Crystal & Symmetry & System & Functional & Remark & Result \\
\hline
dissociation of adsorbed Ti(CH3)Cl2 into adsorbed TiCl2 and CH3 on Si-terminated C49 TiSi2(021) (lattice parameters a < c < b) & - & - & RPBE//rev-vdW-DF2 & the surface itself rearranges; the top lies below the separated reactants or products & energy barrier for the surface reaction from the adsorbed initial state -0.09 eV \\
InGaZnO4 & P2/m & Li on Zn's site next to a vacancy of In, with its cations ordered, on the In site with 6 O neighbours at a mean 2.19 Å, net spin 2 μB at charge 0 and 1 μB at charge -1 & HISS + one-dimensional multiphonon theory with HSE06 coupling & the same atoms are lower as another defect; from an extrapolated curve; near or past the s-wave limit, so it only shows fast capture; such values missed their lab check badly, and real capture can be far faster & direct multiphonon hole capture cross-section at 300 K, charge state -1 8.7e-14 cm² \\
GaN & - & substitutional Sb impurity at the N site (Sb(N)), charge +2, spin 1, about C1 symmetry, nucleus: Ga with 3 N at 1.89 to 1.90 Å and 1 Sb at 2.51 Å, 2.51 Å from the atom with the most spin & r²SCAN on HSE06 geometries & the ground state is unsure & ⁶⁹Ga quadrupolar coupling constant CQ 56.5 MHz; net spin within the atom's Voronoi cell 0.095 electrons \\
a-InGaO (In:Ga = 3:1) & - & O atom (bonded to 3 In and 1 Ga; 3.75 Å from the defect) at interstitial H (charge -1; as H on metal; nearest metals In at 1.8 Å, In at 2.1 Å, In at 3.1 Å, In at 3.5 Å and In at 3.7 Å) & r2SCAN & such values missed their lab check; a learned potential made the glass; usually not the lowest form at this charge & ¹⁷O QCC (C_Q) 1.13 MHz; ηQ 0.14 \\
reaction Al(Me-amd)(CH3)2* → Al(Me-amd)(CH3)* + CH3* on Cu(111) & - & Me-amd: N,N'-dimethylacetamidinate & optB88-vdW//rev-vdW-DF2 & the same calculation in rev-vdW-DF2 missed its lab check & energy barrier for the surface reaction from the adsorbed initial state 0.40 eV; ETS − E(gas-phase reactant) -0.67 eV \\
elimination of neutral PH3 from gaseous SnF4(PH3)⁻ (a loosely bound anionic complex) to form SnF4⁻ & - & - & ωB97M-V//ωB97X-D3(BJ) & not checked against measurements & ΔE_diss(0 K) 0.17 eV \\
InAs & F-43m & In-site Zn at the (111) ISF, defect charge of -1 & r²SCAN (VASP) & - & Bader charge of Zn at the site nearest the fault plane 0.6 e; distance from Zn on the site closest to the fault plane to its nearest As neighbor 2.490 Å; Zn off-site displacement (site nearest the fault plane) 0.00 Å; QTAIM charge of Zn at a site remote from the fault 0.6 e; d_min(Zn–As) far from the fault 2.488 Å; off-center displacement of Zn far from the fault 0.00 Å \\
aqueous Si-Ge scission with F⁻ as the etching species (Si(GeH3)2F-GeH3 cluster for SiGe) & - & 3 additional explicit water molecules, 1 M etchant, associative mechanism & PBE0-D3(BJ)/SMD//B3LYP-D4 & this method missed its lab check & Gibbs energy change ΔG for forming the prereaction complex from the separated reactants at 25 °C 38.0 kJ mol⁻¹; free energy of intermediate 1 (adduct) at 25 °C with respect to the separated reactants 18.9 kJ mol⁻¹; ΔG_TS2 relative to the free reactants (Si-Ge breaking, T = 25 °C) 54.7 kJ mol⁻¹; Gibbs free energy of the second intermediate (bond cleaved, new group on the central atom) relative to the separated reactants at 25 °C 59.5 kJ mol⁻¹; Gibbs free energy of intermediate 3 (bond cleaved, new group on the central atom) relative to the separated reactants at 25 °C 59.0 kJ mol⁻¹; ΔG_TS4 relative to the sum of the isolated reactants (H transfer, T = 25 °C) 62.7 kJ mol⁻¹ \\
4H-SiC & - & substitutional S impurity at the C site (S(C)), 4H, C h-site, charge state 0, defect density 1e20 cm-3, 300 K, BTE-RTA & r²SCAN + T-matrix and Boltzmann transport & this method missed its lab check & upper cutoff frequency for 50% of the cumulative phonon thermal conductivity 3.4 THz; phonon mean free path (MFP) at which cumulative κ reaches 50% of the total 1300 nm \\
the gas-phase dissociative electron attachment e⁻ + CuI2 → CuI + I⁻ & - & - & r²SCAN-D4//ωB97X-D3(BJ) & not checked against measurements; the double hybrid and the other functionals disagree & thermochemical threshold at 0 K -0.65 eV \\
amorphous SiOCN with 11% H (modelled as Si40O40N18C10H14) & - & reaction Si-N + H2O → Si-OH + H-N of one molecule with one Si-N bond, at one 1.68 Å bond picked for a low transition state, with the attacked Si bonded to 3 O and 1 N, and the leaving N to 1 H and 2 Si at angles of 118° and 125° to the bond & rev-vdW-DF2 on r²SCAN+rVV10 geometries & barely checked against measurements; the glass is a bond-switching model; probably about 0.2 eV too low, to judge by coupled cluster on molecules; the attacked bond doesn't fully break & transition-state energy relative to the gas-phase molecule and pristine glass 0.21 eV; E_act with respect to the molecule's most favorable state next to the bond 0.79 eV \\
self-trapped holes (a peroxide at charge +2) in amorphous In-Ga oxide (In:Ga = 1:2) & - & on atoms within a few Å of an O site at the top of the valence band, originally bonded to Ga at 1.87 Å, In at 2.02 Å, In at 2.05 Å, Fermi level at the conduction band minimum, against the perfect film & HSE06 (relaxed in HSE06) & a learned potential made the glass; not checked against measurements, and a related check on crystals missed; one site in one model & ΔEf (charge +2) 3.06 eV; ΔEf (charge +1) 2.08 eV \\